According to r2SCAN, La3MgN (space group Pm-3m) has a work of adhesion W_ad on Mg(0001) (r2SCAN) of 1.21 J/m^2.
At the r2SCAN+rVV10 level, the Pm-3m AuZn(110)/R3m BaTiO3(11-20) interface shows a shortest interatomic distance across the interface of 1.91 Å and an interfacial dipole shift of 1.06 eV.
At the r2SCAN+rVV10 with HSE06 band edges level, the P21/c ZrO2(11-1)/Fm-3m Li2Te(110) heterointerface shows a valence band offset (ZrO2 relative to Li2Te) of -2.74 eV and a conduction band offset (ZrO2 relative to Li2Te) of -0.461 eV.
At the r2SCAN+rVV10 with HSE06 band edges level, a Pa-3 PdAs2(100) contact to Fm-3m NaBr(100) (remark: this method failed a lab check: a barrier's change between two metals on one substrate) shows an n-type Schottky barrier of 3.32 eV and a p-type Schottky barrier of 2.02 eV.
According to r2SCAN+rVV10, Pm-3m LaMg(110) on Pnma MoGe2(001) has a W_sep of 2.74 J/m^2, a shortest interatomic distance across the interface of 2.69 Å and a V_CPD of -1.97 eV.
At the a dielectric-dependent hybrid + SOC level, the interface of β-Ga1.25Al0.75O3 with β-AlGa0.75In0.25O3, strained to β-Ga1.25Al0.75O3 (001) shows a conduction band offset (β-AlGa0.75In0.25O3 relative to β-Ga1.25Al0.75O3) of -0.171 eV, a calculated band gap E_g of β-Ga1.25Al0.75O3 of 5.94 eV and a calculated band gap E_g of β-AlGa0.75In0.25O3 of 5.82 eV.
According to r2SCAN+rVV10 with HSE06 band edges, the ZrNCl/GaS vdW heterojunction (remark: this method failed a lab check: barrier for holes) has a valence band offset (GaS relative to ZrNCl) of 0.605 eV.
At the a dielectric-dependent hybrid + SOC level, the interface of β-Ga1.5Al0.5O3 with β-Al1.5In0.25Ga0.25O3, strained to β-Ga2O3 (−201) (remark: this method failed a lab check: barrier for holes) shows a valence band offset (β-Ga1.5Al0.5O3 relative to β-Al1.5In0.25Ga0.25O3) of 0.160 eV.